- TaVC(11-20) surface (#156), 7.6 Å thin film: DFT-PBE surface energy σ 3.31 J/m^2
- CdAl2SnSb4(010) surface (#8), 6.7 Å thin film: vdW-DF (remark: doubtful: it includes the strain energy of another functional's geometry) surface energy σ 0.49 J/m^2
- SrSnP(100) surface (#129), 6.5 Å thin film: DFT (LDA) (remark: doubtful: it includes the strain energy of another functional's geometry) surface energy σ 0.87 J/m^2
- MnCo(11-20) surface (#187), 7.3 Å thin film: MEAM (force field) surface energy σ 1.78 J/m^2
- CaF2-type CoSi2(111) surface, 9.2 Å thin film: DFT-PBE (remark: doubtful: it includes the strain energy of another functional's geometry) surface energy σ 1.56 J/m^2
- Sr2ZrTiO6 (I4/m), (100) surface, 11.4 Å film: DFT (LDA) (remark: doubtful: it includes the strain energy of another functional's geometry) surface energy σ 1.25 J/m^2
- TiGeO4(010) surface (#65), 6.5 Å thin film: DFT-PBEsol (remark: doubtful: it includes the strain energy of another functional's geometry) surface energy σ 0.85 J/m^2
- low cristobalite (SiO2), (001)-oriented surface, 10.6 Å thin film: MACE-MPA-0 (machine-learned potential) surface energy σ 1.89 J/m^2; vs observed: SiO2 (amorphous): mean surface energy = 0.26 J/m² (siloxane (Si-O-Si) surface)
- Pt2GeSi (Pmn21), (100) surface, 3.6 Å film: DFT-PBEsol surface energy σ 1.13 J/m^2
- AgCuS(010) surface (#62), 5.9 Å thin film: PET-OMAD-S (machine-learned potential) surface energy σ 0.34 J/m^2
- TaPbS2(11-20) surface (#194), 5.1 Å thin film: DFT-PBEsol (remark: doubtful: it includes the strain energy of another functional's geometry) surface energy σ 1.19 J/m^2
- CuInO2(11-20) surface (#156), 5.2 Å thin film: DFT-PBEsol surface energy σ 0.86 J/m^2